DFT results

crystal & symmetry & system & functional & RMS displacement of Sb along one axis at 298 K (r2SCAN+rVV10) [Å] \\
\hline
La3Au3Sb4 & #220 & - & r2SCAN+rVV10, harmonic & 0.084 \\
BaMg2Sb2 & #164 & element: Sb & r2SCAN+rVV10, harmonic & 0.096 \\
BaRu2Sb2 & #139 & element: Sb & r2SCAN+rVV10, harmonic & 0.085 \\